pristine Cu(110) after an uptake of 8.4 Br atoms nm⁻², recoil ejection of Br from the surface, topmost Br, bonded to 2 Cu atoms of the slab, initial velocity along the outward normal, 0.72 nm² supercell, T = 0 K by r2SCAN -> mean Br-Cu bond length between it and the substrate before the kick 2.43 Å, Bader partial charge on the recoil bromine atom before it is kicked -0.44 e, mean Bader charge ⟨q_Cu⟩ of its bonding partners before the recoil 0.25 e